When B1-phase AlN with Be occupying 4.17% and Ti occupying 4.17% of cation sites (zero external stress, random alloy modelled by one Al44Be2Ti2N48 SQS) is calculated with HSE06 on r2SCAN+rVV10 geometries (remark: this method missed its lab check), the calculated energy band gap (counting any defect levels) is 3.02 eV.
When tetragonal P42/nmc ZrO2 with Y substituting 3.12% of the cation sites and Cl substituting 1.56% of the anion sites (zero external stress, random alloy modelled by one Zr31YO63Cl SQS) is calculated with r2SCAN+rVV10 (remark: not checked against measurements), the calculated energy band gap (counting any defect levels) is 4.45 eV.